First-principles data

ordered SnS0.75Se0.5Te0.75 in Pm, #6, selenium-site bromine (BrSe) (site 1 of 2), 1 in 4
functional: r2SCAN meta-GGA
remark: doubtful: it includes the strain energy of another functional's geometry
energy of substitution: -0.58 eV

ordered AlSe0.75S0.25 in P3m1, #156, aluminum-site cadmium (CdAl) (site 4 of 4), 1 in 16
functional: MACE-MPA-0+D3(BJ) (machine-learned potential)
energy of substitution: 1.20 eV

ordered AlP0.25As0.75 in Amm2, #38, aluminum-site mercury (HgAl) (next to 2 As and 2 P), 1 in 32
functional: r2SCAN+D3(BJ)
energy of substitution: 2.42 eV

YCI, yttrium-site scandium (ScY) in a sheet, 1 in 8
functional: PET-OMat-S (machine-learned potential)
energy of substitution: 0.46 eV

Ba6N2SbBi in P-6m2, #187, nitrogen-site oxygen (ON), 1 in 6
functional: DFT (PBE)
remark: doubtful
energy of substitution: -3.20 eV

Ge7Si5 in P3m1, #156, silicon-site indium (InSi) (site 1 of 5), 1 in 15
functional: AM05
remark: doubtful: it includes the strain energy of another functional's geometry
energy of substitution: 0.89 eV

V6FeNi in Pm-3, Mn substituting for Fe, 1 in 4
functional: DFT (PBE)
energy of substitution: 0.13 eV

collapsed tetragonal Ca122, iron-site cobalt (CoFe), 1 in 10
functional: DFT (PBEsol)
energy of substitution: -0.21 eV